Formula; System; Method; Remark; Smallest r(Cl–Ni) to a substrate atom [angstrom]; Longest Cl–Ni bond length to the surface [angstrom]; Cl–Al bond length to the surface [angstrom]; z coordinate relative to the highest non-hydrogen atom of the slab without adsorbate [angstrom]
bare, unpassivated (110) NiAl; Cl atom (bonded to 2 Ni and Al of the surface) of reacted ClF3 (split into Cl (on Al and Ni) and 3 × F (on Al)), at a coverage of 1.08/nm²; r2SCAN+rVV10; other products may be lower; 2.30; 2.38; 2.34; 1.5